Q: What does r2SCAN meta-GGA give for neutral $\mathrm{V_{In}}$ (site 3 of 3) in Bi$_4$Sn$_2$In$_5$ in #10 (33-atom cell, μ$_i$ = μ$_i$(pure element)) (remark: doubtful: it includes the strain energy of another functional's geometry)?
A: The defect formation energy is -0.25 eV.

Q: What does rVV10 give for neutral $\mathrm{Se_{S}}$ (site 1 of 3) in Pb$_4$S$_3$Se in #10 (32-atom cell, μ$_i$ = μ$_i$(pure element))?
A: The defect formation energy is 0.29 eV.

Task: estimate the r2SCAN meta-GGA result for neutral $\mathrm{La_{i}}$ in Al$_7$AgLa$_2$ in #115 (30-atom cell, μ$_i$ = μ$_i$(pure element)).
Answer: defect formation energy 3.89 eV

Task: estimate the HSE06 hybrid DFT result for a neutral Ce vacancy (14-fold site) in Ce5Fe2B6 in R-3m (52-atom cell, from the pure elements) (remark: doubtful: it includes the strain energy of another functional's geometry).
Answer: defect formation energy 1.89 eV

Q: What does r2SCAN meta-GGA give for neutral $\mathrm{Ni_{Ir}}$ in IrNi$_2$MgO$_6$ in #146 (40-atom cell, μ$_i$ = μ$_i$(pure element)) (remark: doubtful)?
A: The defect formation energy is 0.20 eV.

Task: estimate the vdW-DF2 result for neutral $\mathrm{La_{i}}$ in AgNiLa$_2$ in #11 (32-atom cell, μ$_i$ = μ$_i$(pure element)) (remark: doubtful: it includes the strain energy of another functional's geometry).
Answer: defect formation energy 3.06 eV

Task: estimate the r2SCAN meta-GGA result for a neutral In vacancy in InGa2Al3P6 in P3m1 (48-atom cell, from the pure elements) (remark: doubtful).
Answer: defect formation energy 3.88 eV

Task: estimate the r2SCAN+D3(BJ)-ATM result for a neutral Si-on-Bi antisite (site 2 of 2) in La8SiBi5 in I-4 (28-atom cell, from the pure elements) (remark: doubtful: it includes the strain energy of another functional's geometry).
Answer: defect formation energy 0.95 eV

Q: What does r2SCAN meta-GGA give for a neutral He interstitial in Pd9CuBi2 in P4/mmm (24-atom cell, from the pure elements)?
A: The defect formation energy is 3.14 eV.

Task: estimate the r2SCAN meta-GGA result for neutral $\mathrm{Vac_{O}}$ (4-fold site) in V$_2$Mn$_2$O$_7$ in #2 (66-atom cell, μ$_i$ = μ$_i$(pure element)).
Answer: defect formation energy 4.27 eV

Task: estimate the r2SCAN meta-GGA result for neutral $\mathrm{V_{Mo}}$ in Ni$_7$Mo in #225 (supercell of 32 atoms, under nickel-rich conditions).
Answer: defect formation energy 0.87 eV

Task: estimate the HSE06 hybrid DFT result for neutral $\mathrm{V_{Sc}}$ in Al$_4$ScN$_5$ in #119 (50-atom cell, μ$_i$ = μ$_i$(pure element)).
Answer: defect formation energy 8.98 eV